We ran HSE on Si$_2$Se$_3$ (space group P$\bar{3}$1m) and found that its N(E) within ~0.2 eV of E$_F$ is 0.316 states/eV per atom.